Task: estimate the r2SCAN+SOC result for bromine incorporated on the sulfur sublattice in rhombohedral InTi$_{2}$S (R$\bar{3}$m) (14.3% Br substitution).
Answer: density of states within about 0.4 eV of the Fermi level 0.831 states/eV per atom

Task: estimate the HSE06+D3 result for triclinic BiSbP$_{2}$S$_{2}$ (P1) (remark: doubtful: the cell and its end members may not have kept one structure).
Answer: energy of mixing from SbPS and BiPS in the P1 structure -5.643 meV/atom